DFT (PBEsol) gives BaLi4Se3 in Cmcm, orthorhombic a harmonic average of the effective mass of holes over crystal directions of 0.665 m_0. HSE06 hybrid DFT gives C5H12Cl2N2Pd in P212121, orthorhombic a calculated minimum direct band gap of 3.881 eV.